Calculated properties

| crystal | space group | system | functional | remark | result |
|---|---|---|---|---|---|
| bixbyite In2O3 | Ia-3 | point defect Se(O), net spin 0 μB at charge +4 and 1 μB at charge +3 | DD-r2SCAN | it has rearranged away from the named sites; one charge is never the lowest (negative U); such values missed their lab check | vertical optical transition energy for electron ionization at q = +3 3.29 eV |
| anatase TiO2 | I4_1/amd | point defect V(Ti), net spin 2 μB at charge 0 and 1 μB at charge -1, in a metastable form at charge 0 | DD-r2SCAN | one charge is never the lowest (negative U); the host also self-traps holes; such values missed their lab check | E_abs for hole photoemission to the valence band from q = 0 (vertical) 3.41 eV |
| m-HfO2 | - | (Sn(Hf)–Li(i)) defect complex, net spin 0 μB at charge +1 and 1 μB at charge 0 | HISS | one charge is never the lowest (negative U); such values missed their lab check | vertical optical transition energy for electron ionization at q = 0 2.82 eV |